Calculations on Cs2CaCd2S4 (C2/m, no. 12) with r²SCAN yield a unit-cell parameter a of 16.05 Å, a unit-cell parameter b of 4.238 Å, a unit cell dimension c of 8.143 Å, a D_calc of 4.150 g/cm³, a nearest-neighbor distance averaged over all atoms of 2.787 Å and a conventional-cell β of 107.8 deg.
With r²SCAN, we obtain for sodium tetrathiotantalate (Na3TaS4) (I-42m, no. 121) a unit-cell parameter a of 6.175 Å, a unit cell dimension c of 11.79 Å, a D_calc of 2.793 g/cm³, a nearest-neighbor distance averaged over all atoms of 2.464 Å and an average S nearest-neighbor distance of 2.278 Å.
Calculations on TiTa2Nb3 (P4/mmm, no. 123) (+3% axial strain in the [110] direction) with r²SCAN yield a unit-cell parameter a of 3.324 Å, a unit cell dimension c of 9.763 Å, a D_calc of 10.61 g/cm³, a nearest-neighbor distance averaged over all atoms of 2.805 Å, a minimum first-shell distance around Nb of 2.795 Å and a longest Nb bond length in the first coordination shell of 2.918 Å.
Calculations on VS2 (R-3m) (-1.6% biaxial strain in the (0001) plane) with r2SCAN+D3(BJ) yield a unit-cell parameter a of 3.119 Å, a unit cell dimension c of 17.93 Å, a D_calc of 3.794 g/cm³, a nearest-neighbor distance averaged over all atoms of 2.324 Å, a minimum first-shell distance around V of 2.324 Å and a longest V bond length in the first coordination shell of 2.324 Å.